Formula, System, Method, Remark, Result
bare GaN(10-10), "ordered monolayer of the phosphonic acid C4H11O3P (R-PO(OH)2 → RPO3H* + H*, R = butyl, H* on a surface anion), 4.06 molecules per nm², 2 per cell", r2SCAN+rVV10 on rev-vdW-DF2 geometries, "not checked against measurements; protons moved, so the layer isn't quite the equation's product", energy change per molecule on reaction of the gas with the uncoated surface (negative if energy is released) -4.89 eV
clean wurtzite ZnO(10-10), "ordered monolayer of the phosphonic acid C6H7O3P (R-PO(OH)2 → RPO3H* + H*, R = phenyl, H* on a surface anion), 2.98 molecules per nm², 1 per cell", r2SCAN+rVV10 on rev-vdW-DF2 geometries, not checked against measurements, energy change per molecule on reaction of the gas with the uncoated surface (negative if energy is released) -3.82 eV
Cu(110) (clean surface), "ordered monolayer of the thiol C4H10S (R-SH → RS* + ½ H2, R = butyl), 5.58 molecules per nm², 1 per cell", r2SCAN+rVV10 on rev-vdW-DF2 geometries, not checked against measurements; without the metal adatoms that real thiolates bind; a thicker slab binds a little more weakly, energy change per molecule on reaction of the gas with the uncoated surface (negative if energy is released) -1.98 eV
Ag(111) (clean surface), "ordered monolayer of the sulfonic acid C4H10O3S (R-SO3H → RSO3* + ½ H2, R = butyl), 3.97 molecules per nm², 2 per cell", r2SCAN+rVV10 on rev-vdW-DF2 geometries, not checked against measurements, energy change per molecule on reaction of the gas with the uncoated surface (negative if energy is released) -1.39 eV; work function of the bare surface 4.55 eV
clean (110) facet of RuAl, "ordered monolayer of the carboxylic acid C12H22O2 (R-COOH → RCOO* + ½ H2, R = undec-10-enyl), 5.32 molecules per nm², 2 per cell", rev-vdW-DF2, not checked against measurements; r2SCAN+rVV10's magnetism here may be an artefact, energy change per molecule on reaction of the gas with the uncoated surface (negative if energy is released) -2.21 eV; monolayer formation energy per unit area from the uncoated surface and the gas (negative if favourable) -11.7 eV/nm²; work function of the bare surface 4.95 eV
clean rutile SnO₂ (110) surface, "ordered monolayer of the carboxylic acid C12H24O3 (R-COOH → RCOO* + H*, R = 11-hydroxyundecyl, H* on a surface anion), 3.11 molecules per nm², 2 per cell", r2SCAN+rVV10 on rev-vdW-DF2 geometries, not checked against measurements; sensitive to the slab's thickness, energy change per molecule on reaction of the gas with the uncoated surface (negative if energy is released) -3.56 eV
Ni(111) (clean surface), "ordered monolayer of the carboxylic acid C7HF5O2 (R-COOH → RCOO* + ½ H2, R = pentafluorophenyl), 2.75 molecules per nm², 1 per cell", rev-vdW-DF2, not checked against measurements, energy change per molecule on reaction of the gas with the uncoated surface (negative if energy is released) -1.16 eV; monolayer formation energy per unit area from the uncoated surface and the gas (negative if favourable) -3.2 eV/nm²; work function of the bare surface 5.36 eV
Pt(111) (clean surface), "ordered monolayer of the phosphonic acid C11H26NO3P (R-PO(OH)2 → RPO3H* + ½ H2, R = 11-aminoundecyl), 3.75 molecules per nm², 1 per cell", optB88-vdW on rev-vdW-DF2 geometries, not checked against measurements, energy change per molecule on reaction of the gas with the uncoated surface (negative if energy is released) -2.30 eV
"bare CoSi2(111), ending in a Si-Co-Si trilayer", "ordered monolayer of the amine C18H39N (R-NH2 → RNH2*, R = octadecyl), 4.1 molecules per nm², 2 per cell", optB88-vdW on rev-vdW-DF2 geometries, not checked against measurements; not every molecule is bonded to the surface, energy change per molecule on reaction of the gas with the uncoated surface (negative if energy is released) -2.74 eV
Ta(110) (clean surface), "ordered monolayer of the thiol C11H25NS (R-SH → RS* + ½ H2, R = 11-aminoundecyl), 4.35 molecules per nm², 1 per cell", BEEF-vdW on rev-vdW-DF2 geometries, not checked against measurements, energy change per molecule on reaction of the gas with the uncoated surface (negative if energy is released) -3.33 eV; work function of the bare surface 5.01 eV
clean (100) facet of TiN, "ordered monolayer of the carboxylic acid C12H24O3 (R-COOH → RCOO* + ½ H2, R = 11-hydroxyundecyl), 4.48 molecules per nm², 2 per cell", r2SCAN+rVV10 on rev-vdW-DF2 geometries, not checked against measurements, energy change per molecule on reaction of the gas with the uncoated surface (negative if energy is released) -3.50 eV; work function of the bare surface 2.78 eV
bare rutile TiO2(110), "ordered monolayer of the carboxylic acid C3H6O2 (R-COOH → RCOO* + H*, R = ethyl, H* on a surface anion), 3.49 molecules per nm², 2 per cell", BEEF-vdW on rev-vdW-DF2 geometries, "not checked against measurements; sensitive to the slab's thickness; protons moved, so the layer isn't quite the equation's product", energy change per molecule on reaction of the gas with the uncoated surface (negative if energy is released) -1.27 eV
"bare tetragonal SrTiO3(001), TiO2-ended", "ordered monolayer of the sulfonic acid C12H26O3S (R-SO3H → RSO3* + H*, R = dodecyl, H* on a surface anion), 4.95 molecules per nm², 3 per cell", optB88-vdW on rev-vdW-DF2 geometries, not checked against measurements, energy change per molecule on reaction of the gas with the uncoated surface (negative if energy is released) -3.53 eV
bare Al(111), "ordered monolayer of the alkyne C14H26 (R-C≡CH → RCC* + ½ H2, R = dodecyl), 3.63 molecules per nm², 1 per cell", r2SCAN+rVV10 on rev-vdW-DF2 geometries, not checked against measurements; a thicker slab binds a little more weakly, energy change per molecule on reaction of the gas with the uncoated surface (negative if energy is released) -1.46 eV
clean (10-10) facet of AlN, "ordered monolayer of the thiol C2H6S (R-SH → RS* + H*, R = ethyl, H* on a surface anion), 3.24 molecules per nm², 1 per cell", BEEF-vdW on rev-vdW-DF2 geometries, not checked against measurements, energy change per molecule on reaction of the gas with the uncoated surface (negative if energy is released) -2.89 eV
bare α-Al2O3(1-102), "ordered monolayer of the amine C12H27N (R-NH2 → RNH2*, R = dodecyl), 4.11 molecules per nm², 1 per cell", rev-vdW-DF2, not checked against measurements, energy change per molecule on reaction of the gas with the uncoated surface (negative if energy is released) -2.69 eV; monolayer formation energy per unit area from the uncoated surface and the gas (negative if favourable) -11.1 eV/nm²